Compound; Symmetry; Case; Theory; Remark; Result
YAu6Al intermetallic; C2/m, monoclinic; (010) face, 6.5 Å thick film; PBEsol; -; "mean nearest-neighbour (NN) spacing 2.732 Å; slab thickness between the outermost nuclei 4.505 Å; smallest interatomic separation 2.570 Å"
RaCd2As2; P-3m1; (11-20) surface, 6.8 Å film; HSE06; -; "mean nearest-neighbour (NN) spacing 2.819 Å; slab thickness between the outermost nuclei 4.856 Å; smallest interatomic separation 2.675 Å"
TiCo5 intermetallic; Cmmm, orthorhombic; (100) face, 3.5 Å thick film; r2SCAN; doubtful; "mean nearest-neighbour (NN) spacing 2.405 Å; slab thickness between the outermost nuclei 2.478 Å; smallest interatomic separation 2.357 Å"
Au7Cu2 intermetallic; P-62m, hexagonal; (10-10) face, 13.3 Å thick film; r2SCAN; -; "mean nearest-neighbour (NN) spacing 2.672 Å; slab thickness between the outermost nuclei 11.53 Å; smallest interatomic separation 2.595 Å"
GaInSTe; R3m, rhombohedral; 2D sheet, 3-layer slab; r2SCAN+D3(BJ); -; "mean nearest-neighbour (NN) spacing 2.587 Å; thickness between the outermost atoms 21.54 Å; average interlayer distance d 8.273 Å"
Ru3Ga2Al intermetallic; Cmmm, orthorhombic; (010) face, 6.3 Å thick film; r2SCAN; -; "mean nearest-neighbour (NN) spacing 2.569 Å; slab thickness between the outermost nuclei 4.260 Å; smallest interatomic separation 2.547 Å"
copper iridium sulfide (CuIrS2); R-3m, rhombohedral; (11-20) face, 3.6 Å thick film; r2SCAN; -; "mean nearest-neighbour (NN) spacing 2.179 Å; slab thickness between the outermost nuclei 1.883 Å; smallest interatomic separation 2.150 Å"
strontium hexafluorotitanate; R-3m, rhombohedral; (11-20) face, 14.3 Å thick film; HSE06; -; "mean nearest-neighbour (NN) spacing 1.953 Å; slab thickness between the outermost nuclei 13.54 Å; smallest interatomic separation 1.818 Å"
LaAuAs; P3m1; (11-20) surface, 4.4 Å film; PBEsol; -; "mean nearest-neighbour (NN) spacing 2.770 Å; slab thickness between the outermost nuclei 2.598 Å; smallest interatomic separation 2.624 Å"
cesium magnesium chloride (Cs2MgCl4); I4/mmm, tetragonal; (001) face, 8.4 Å thick film; HSE06; -; "mean nearest-neighbour (NN) spacing 2.803 Å; slab thickness between the outermost nuclei 4.959 Å; smallest interatomic separation 2.480 Å"
CaScZnGa intermetallic; -; (110)-cut slab, approx. thickness 7 Å, La instead of the outermost Ca; PBEsol; -; "mean nearest-neighbour (NN) spacing 2.914 Å; thickness between the outermost atoms 5.455 Å; first-neighbor distance from a substitutional site to the film's host atoms 3.047 Å"
delafossite copper aluminum oxide; R-3m, rhombohedral; (11-20) face, 7.1 Å thick film; HSE06; -; "mean nearest-neighbour (NN) spacing 1.822 Å; slab thickness between the outermost nuclei 5.848 Å; smallest interatomic separation 1.755 Å"
MgY6Ru5 intermetallic; Immm, orthorhombic; (001) face, 21.6 Å thick film; r2SCAN; -; "mean nearest-neighbour (NN) spacing 2.903 Å; slab thickness between the outermost nuclei 19.66 Å; smallest interatomic separation 2.783 Å"
yttrium nickel germanide (Y2NiGe6); Amm2, orthorhombic; (010) face, 5.9 Å thick film; r2SCAN; -; "mean nearest-neighbour (NN) spacing 2.529 Å; slab thickness between the outermost nuclei 5.265 Å; smallest interatomic separation 2.230 Å"
scotlandite (lead sulfite); -; (010) face, 10.6 Å thick film; r2SCAN; -; "mean nearest-neighbour (NN) spacing 1.717 Å; slab thickness between the outermost nuclei 10.30 Å; smallest interatomic separation 1.489 Å"
lanthanum silver oxide (LaAgO); P4/nmm, tetragonal; (100) face, 6.0 Å thick film; r2SCAN; -; "mean nearest-neighbour (NN) spacing 2.455 Å; slab thickness between the outermost nuclei 4.046 Å; smallest interatomic separation 2.260 Å"
Ta3Mo3C4; P4mm; (110) surface, 4.4 Å film; r2SCAN; -; "mean nearest-neighbour (NN) spacing 2.101 Å; slab thickness between the outermost nuclei 2.504 Å; smallest interatomic separation 2.075 Å"
Hf5N4; I4/m; (100) surface, 3.5 Å film; r2SCAN; -; "mean nearest-neighbour (NN) spacing 2.097 Å; slab thickness between the outermost nuclei 2.962 Å; smallest interatomic separation 2.058 Å"
Pt2Ni3Al5 intermetallic; P4/mmm, tetragonal; (101) face, 5.8 Å thick film; r2SCAN; -; "mean nearest-neighbour (NN) spacing 2.426 Å; slab thickness between the outermost nuclei 5.526 Å; smallest interatomic separation 2.369 Å"
Zr2CoGa3 intermetallic; -; (10-10)-cut slab, slab thickness of about 9 Å, indexed in the ordered cell, Ga atoms nearest the surface replaced with Al; PBEsol; -; "mean nearest-neighbour (NN) spacing 2.632 Å; thickness between the outermost atoms 7.729 Å; first-neighbor distance from a substitutional site to the film's host atoms 2.567 Å"
CuO2Br; R-3m; (11-20) surface, 6.3 Å film; PBEsol; -; "mean nearest-neighbour (NN) spacing 1.917 Å; slab thickness between the outermost nuclei 4.815 Å; smallest interatomic separation 1.857 Å"
AlC2SiTi4; P-6m2, hexagonal; (11-20) face, 6.1 Å thick film; r2SCAN; -; "mean nearest-neighbour (NN) spacing 2.161 Å; slab thickness between the outermost nuclei 4.476 Å; smallest interatomic separation 1.976 Å"
hafnium nickel silicide (HfNiSi3); Cmmm, orthorhombic; (010) face, 10.1 Å thick film; r2SCAN; -; "mean nearest-neighbour (NN) spacing 2.346 Å; slab thickness between the outermost nuclei 8.140 Å; smallest interatomic separation 2.143 Å"
B19 TiPt; Pmma; (110) surface, 4.7 Å film; r2SCAN; -; "mean nearest-neighbour (NN) spacing 2.381 Å; slab thickness between the outermost nuclei 2.847 Å; smallest interatomic separation 2.381 Å"
Rb2CdSnTe4; I-42m; (100) surface, 4.4 Å film; HSE06; -; "mean nearest-neighbour (NN) spacing 3.024 Å; slab thickness between the outermost nuclei 2.852 Å; smallest interatomic separation 2.770 Å"
Rh4Al; I4/m; (110) surface, 12.6 Å film; r2SCAN; -; "mean nearest-neighbour (NN) spacing 2.570 Å; slab thickness between the outermost nuclei 11.38 Å; smallest interatomic separation 2.488 Å"
CaAu3Zn3 intermetallic; P63/m, hexagonal; (0001) face, 10.5 Å thick film; r2SCAN; -; "mean nearest-neighbour (NN) spacing 2.606 Å; slab thickness between the outermost nuclei 8.963 Å; smallest interatomic separation 2.517 Å"
PS2Sc4Si; I-4m2, tetragonal; (100) face, 10.5 Å thick film; r2SCAN; -; "mean nearest-neighbour (NN) spacing 2.590 Å; slab thickness between the outermost nuclei 8.373 Å; smallest interatomic separation 2.522 Å"
niobium cobalt germanide (NbCoGe); P63mc, hexagonal; (11-20) face, 8.0 Å thick film; r2SCAN; -; "mean nearest-neighbour (NN) spacing 2.359 Å; slab thickness between the outermost nuclei 6.319 Å; smallest interatomic separation 2.295 Å"
barium iridium phosphide (BaIrP); Cmce, orthorhombic; (110) face, 9.1 Å thick film; r2SCAN; -; "mean nearest-neighbour (NN) spacing 2.553 Å; slab thickness between the outermost nuclei 7.170 Å; smallest interatomic separation 2.177 Å"
BaPd2Ag4 intermetallic; I4/mmm, tetragonal; (100) face, 3.5 Å thick film; r2SCAN; -; "mean nearest-neighbour (NN) spacing 2.846 Å; slab thickness between the outermost nuclei 2.738 Å; smallest interatomic separation 2.738 Å"
MoCo2Al intermetallic; Fm-3m, cubic; (110) face, 8.2 Å thick film; r2SCAN; -; "mean nearest-neighbour (NN) spacing 2.454 Å; slab thickness between the outermost nuclei 6.406 Å; smallest interatomic separation 2.407 Å"